Compound  Space group  System  Theory  Result
Sc2GaP  Cmcm  +1% biaxial strain in the (001) plane, other dimensions held  DFT-PBEsol  DOS near E$_F$ (about ±0.2 eV) 0.489 states/eV per atom; energy relative to the unstrained structure 2.400 meV/atom; average in-plane stress (tensile positive) 1.928 GPa
Mg2Sc6N  Fm-3m  -  DFT-PBEsol  Hill shear modulus 41.74 GPa; E$_{Hill}$ 103.2 GPa; stiffness matrix element C11 96.70 GPa; stiffness matrix element C12 49.40 GPa; stiffness matrix element C44 61.04 GPa; ν$_H$ 0.236